DFT results

According to GGA-PBE, the (10-10) surface of RbC8 in P6/mmm (12.9 Å film) has a mean nearest-neighbour distance of 1.625 angstrom, a slab thickness between the outermost nuclei of 13.87 angstrom and a min. internuclear distance of 1.433 angstrom.
According to PBE+D3, the (010) InAlO3 surface in Cc (9.2 Å film) (remark: doubtful: it includes the strain energy of another functional's geometry) has a specific surface energy of 1.34 J m⁻².
At the HSE level, a neutral Bi vacancy (V_Bi) (site 2 of 3) in Bi3SbSTe5 in P1 (30-atom cell) (remark: doubtful: the step to a band edge, which was taken from another method's bands, may not hold here) shows a computed E_LUMO − E_HOMO of 0.000 eV.
At the rev-vdW-DF2 level, SnGeBi4Te8 in C2/m shows a heat of formation of -0.22 eV per atom.